According to PBE0-D3(BJ) on r2SCAN+rVV10 geometries, one NH3 molecule in amorphous SiO2 with one OH group to six Si (modelled as Si36O75H6) (at one cell's bottleneck, in a ring of 9 Si and 9 O atoms, centred 1.73 Å from the nearest atom of the undisturbed glass, closest contact H to O 1.88 Å) (remark: not checked against measurements; the glass is a bond-switching model) has a barrier to permeation (highest point of the easiest path through the glass, relative to the free gas) of 0.24 eV and a barrier to diffusion (highest point of the easiest path through the glass, relative to the lowest site) of 0.99 eV.